compound  system  method  remark  log10 of the uptake rate on Ru(0001) over that on AlN (150 °C)  log10 of the uptake rate on Ru(0001) over that on AlN (250 °C)  log10 of the uptake rate on Ru(0001) over that on AlN (350 °C)
adsorbate-free Ru(0001) compared to AlN(0001) with its top-layer Al atoms fully covered by NH2 and NH3 in a 3:1 ratio  initial uptake of tricarbonyl(trimethylenemethane)ruthenium after the inhibitor acetic acid (100 Pa; a layer with a one-molecule gap in each cell wherever it stays), precursor gas at 10 Pa  transition-state theory on rev-vdW-DF2//r2SCAN+rVV10 (no better than guessing on published processes)  this method missed its lab check on sticking probabilities; first steps on ideal surfaces, not a film's selectivity; this approach missed its lab check on selectivity; uptake on AlN may be too low; uptake on Ru(0001) is rough  -6.1  -5.2  -4.6